First-principles data

Crystal, Case, Method, Remark, "Ru 3d5/2 binding energy (referenced to the Fermi level, calibrated to one measured line) [eV]", ΔEB(Ru 3d5/2) relative to the substrate line [eV]
adsorbate-free Ru (0001) facet, "surface Ru atom (bonded to 9 Ru, and to N of the adsorbate; 0.1 Å above the adsorbate-free surface's top heavy atom; one of 2 alike) beside intact adsorbed Hf(NMe2)4, coverage 0.99 per nm²", PBEsol ΔSCF on r2SCAN+rVV10 geometries, "its lab check passed, but had no case like this", 279.81, -0.18